Simulation summary

compound, system, method, remark, ¹⁷O quadrupole coupling constant (C_Q) [MHz], EFG tensor asymmetry
InGaZnO4 in a low-density amorphous state at 5.53 g/cm³, "O atom (bonded to 1 In, 1 Ga and 1 Zn; 3.73 Å from the defect) at interstitial H (charge +1; as a hydroxyl; nearest metals Zn at 2.3 Å, Ga at 2.5 Å, In at 2.6 Å, Zn at 2.8 Å and In at 2.9 Å)", r2SCAN, such values missed their lab check; a learned potential made the glass, 5.28, 0.77